Cs3Fe2F9 in P63/mmc by r²SCAN+U (remark: without LO-TO splitting) => highest optical phonon frequency at Γ 574 cm^-1
CoNa3O2 in P42/mnm, #136, temp. 300 K by r²SCAN => intragranular κ_lat along the a axis (grain size 100 nm) 1.8 W m-1 K-1, single-grain lattice thermal conductivity κl (b axis, 100 nm grain) 1.8 W m-1 K-1, lattice contribution to the thermal conductivity along c within one grain of size 100 nm 2.0 W m-1 K-1
Al11O15N in P1, #1, temp. 300 K by r²SCAN => phononic part of the thermal conductivity for heat flow along the crystallographic a axis 29 W m-1 K-1, κ_lat (b axis) 29 W m-1 K-1, lattice thermal conductivity along the c axis 27 W m-1 K-1
Cs2P2S6 in Immm, #71 by r²SCAN and r²SCAN+rVV10 => maximum polar LO phonon wavenumber 688 cm^-1